AgAuSrO2 [C2/c] | DFT-r2SCAN | mean distance between the strontium site and the 4 closest atoms 2.482 Å